Simulation summary

We ran TASK on substitutional C on the Si site near the interface of nitrided SiO₂ on 4H-SiC(11-20) (d = 0.9 Å into 4H-SiC from interface 1) (remark: one site in one model; shallow levels aren't counted) and found that its stable charge across the gap of 4H-SiC is 0.00 e.

We ran HSE06//r2SCAN+rVV10 on a rearranged form of hydroxylated tetragonal SrTiO3(001), SrO-ended, with OH that bridge two Sr and lattice OH (cell area 1.21 nm²) and found that its highest occupied level of the slab's upper half (relative to vacuum) is -5.66 eV and its lowest unoccupied level of the slab's upper half (relative to vacuum) is -1.96 eV.

When a Si atom (bonded to 2 Si at 2.35 to 2.61 Å and 2 Ge at 2.40 to 2.48 Å; 2.0 Å from the defect's centre; 4.6 Å into the Si0.5Ge0.5 from the interface) at a Si vacancy (charge -2; 3.5 Å into the Si0.5Ge0.5 from the interface) in a stack of epi-Si₀.₅Ge₀.₅ on (001) Si with no strain relaxation is calculated with HSE06 ΔSCF (remark: atoms' shifts narrowly missed their lab check; one small model of the interface; the frozen core made Si's shifts 12% too large in test molecules), the core-level Si 2p binding-energy shift (relative to the same atom without the defect) is -0.70 eV.

When the etch step *SH + *SH → *S + H2S(g) (H2S forming from SH and a neighbouring SH; once the site has reacted with 2 HF) on bare cubic zinc-blende ZnS(110) (cell area 1.22 nm²) is calculated with RPBE//r2SCAN+rVV10 (remark: not checked against measurements; the initial surface has a lower form; the initial surface may have a lower form), the reaction energy (to the separated products) is -0.60 eV and the reaction energy (to the adsorbed products, before desorption) is -0.83 eV.

When an O atom (bonded to 1 In, 1 Ga and 1 Zn; 2.85 Å from the defect) at an O vacancy (charge 0; the missing O was bonded to 2 Ga and 1 Zn; nearest metals Ga at 1.5 Å, Zn at 1.8 Å, In at 2.5 Å, Ga at 3.0 Å and Zn at 3.2 Å) in non-crystalline In–Ga–Zn oxide with [In]:[Ga]:[Zn] = 2:3:1 is calculated with r2SCAN (remark: such values missed their lab check; a learned potential made the glass), the quadrupole coupling C_Q of ¹⁷O is 5.82 MHz and the field-gradient asymmetry η is 0.42.

When Mn on the Zn site (Mn_Zn) in zincite (ZnO) (defect conc. 1E20/cm³, zero charge, 5 unpaired e⁻) is calculated with HSE06 (partly with r2SCAN force constants) + T-matrix and Boltzmann transport (remark: the same calculation in r2SCAN missed its lab check; leaves out scattering by the defect's spin or reorientation; the longest shear waves are probably too slow), the mean phonon-defect scattering rate from the force-constant change alone (0.5 THz) is 0.0046 ns⁻¹ and the mean phonon-defect scattering rate from the force-constant change alone (1 THz) is 0.056 ns⁻¹.

We ran DD-PBE0 on HSE06 geometries on a W–Ba defect pair (W_Hf–Ba_Hf) in monoclinic HfO₂ (space group #14) (charge -1, spin 1/2, about C1 symmetry, nucleus: Hf with 7 O at 2.06 to 2.19 Å, 3.24 Å from the atom with the most spin) (remark: hardly checked against measurements for such a metal; the isotropic part lacks core polarization) and found that its isotropic ¹⁷⁷Hf hyperfine coupling a is 36.2 MHz and its axial ¹⁷⁷Hf hyperfine coupling b (A∥ = a + 2b) is 1.31 MHz.

When dissociative ionization of gas-phase BH₂(NiPr₂) by electron impact to give BH(NiPr₂)⁺ + H + 2e⁻ is calculated with ωB97M-V//ωB97X-D3(BJ) (remark: not checked against measurements), the thermochemical threshold energy at 0 K is 10.24 eV.

We ran r2SCAN on an O atom (bonded to 2 In and 2 Zn; 3.08 Å from the defect) at an O vacancy holding one H (charge +1; as H on metal; the missing O was bonded to 2 In and 2 Zn; nearest metals Zn at 2.0 Å, In at 2.2 Å, Zn at 2.3 Å, In at 2.4 Å and In at 2.8 Å) in amorphous In-Zn-O with In:Zn = 1:5 (remark: such values missed their lab check; a learned potential made the glass) and found that its quadrupole coupling C_Q of ¹⁷O is 3.01 MHz and its field-gradient asymmetry η is 0.59.

We ran LC-ωPBE-D3(BJ)/SMD//B3LYP-D4 on SiF(NH₂)₂(N(SiH₃)₂) + H₂O₂ → SiF(NH₂)₂(OOH) + SiH₃(NHSiH₃) (in water) (1 M undissociated species in pure water, implicit solvent only) (remark: checked against only a few measurements) and found that its Gibbs energy of reaction at 25 °C is -10.1 kJ/mol.

When initially bare hexagonal La2O3(0001), after replacing 3.3 O per nm² by 2 F each (1.20 nm² cell) is calculated with r2SCAN+rVV10 (remark: a rebuilt layer, which a real surface needn't reach), the number of broken back bonds in the cell is 26.

When Pd migration by the vacancy mechanism in Ni2Al3 (space group P-3m1) (on Ni's site, paired with a vacancy of Ni, rich limits set by the pure elements or spontaneous vacancies, ignoring other compounds) is calculated with RPBE on r2SCAN geometries (remark: the same calculation in r2SCAN missed its lab check; the whole cell distorts, so it may depend on the cell's size; diffusion in real samples may be far faster), the activation energy of diffusion with equilibrium vacancies (Ni-rich) is 4.18 eV and the activation energy of diffusion with equilibrium vacancies (Al-rich) is 2.69 eV.